Computed values

formula  space group  system  experimental value  method  remark  result
Ga3AlAs4  Pmm2  -  -  GFN1-xTB (tight binding)  -  lowest optical phonon at the zone centre (negative if imaginary) 56.68 cm⁻¹
half-Heusler VFeSb  -  -  -  WC  -  lowest optical phonon at the zone centre (negative if imaginary) 219.7 cm⁻¹
MnFe  P6̄m2  -  -  r²SCAN  -  lowest optical phonon at the zone centre (negative if imaginary) 204.7 cm⁻¹
BaTiO₃  Amm2  -1.6% biaxial strain parallel to (001)  unstrained BaTiO3 (P4mm): electronic permittivity 5.76 (approximate, square of visible refractive index 2.4); unstrained BaTiO3 (orthorhombic, Amm2): refractive index 2.395 (at 589 nm, least principal value)  PBEsol  -  lowest optical phonon at the zone centre (negative if imaginary) 158.5 cm⁻¹; mean electronic relative permittivity 6.059; long-wavelength refractive index (mean over directions) 2.462
Y₂VCrO₆  P4/mmm  -  -  SevenNet-0 (machine-learned potential)  -  lowest optical phonon at the zone centre (negative if imaginary) -198.8 cm⁻¹
hcp Ag  P63/mmc  +1.5% biaxial strain in the (0001) plane, other dimensions held  -  EAM (force field)  -  lowest optical phonon at the zone centre (negative if imaginary) 76.89 cm⁻¹
Hf2SnSe6  Immm  -  -  SevenNet-0 (machine-learned potential)  doubtful: it relaxed to a cell whose proportions differ from the given one's by over 8%  lowest optical phonon at the zone centre (negative if imaginary) 33.31 cm⁻¹
KMgAs  P4/nmm  on the lattice of KMgSb  -  r²SCAN  -  lowest optical phonon at the zone centre (negative if imaginary) 76.71 cm⁻¹
TaPbSe₂  P6̄m2  uniaxially strained by -2% along [112̄0]  -  r²SCAN  -  lowest optical phonon at the zone centre (negative if imaginary) 21.79 cm⁻¹
ordered Mg₀.₅Zn₀.₅O  P4̄m2  +2% biaxial strain parallel to (001)  -  PBE  -  lowest optical phonon at the zone centre (negative if imaginary) 191.0 cm⁻¹; mean electronic relative permittivity 3.797
Mg2ZrGeO6  R3  -  -  MACE-MPA-0 (machine-learned potential)  -  lowest optical phonon at the zone centre (negative if imaginary) 165.2 cm⁻¹
GdLuO3  P3m1  -  -  SevenNet-0 (machine-learned potential)  -  lowest optical phonon at the zone centre (negative if imaginary) 93.68 cm⁻¹
Na₂ZnHfO₄  C2/m  -  -  SevenNet-l3i5+D3(BJ) (machine-learned potential)  -  lowest optical phonon at the zone centre (negative if imaginary) 103.4 cm⁻¹
Fe₃Si  Pm3̄m  -  -  r²SCAN  -  lowest optical phonon at the zone centre (negative if imaginary) 228.3 cm⁻¹
gamma-TiH  P4₂/mmc  -  -  MACE-MPA-0 (machine-learned potential)  -  lowest optical phonon at the zone centre (negative if imaginary) 166.9 cm⁻¹
Si₂CSn  Pmm2  -  -  PET-OMAD-S (machine-learned potential)  -  lowest optical phonon at the zone centre (negative if imaginary) 127.4 cm⁻¹